DFT results

CdHgSe2 in P4/mmm, #123
functional: RPA@r2SCAN
ΔE_mix vs. Fm-3m CdSe and Fm-3m HgSe: 2.842 meV/atom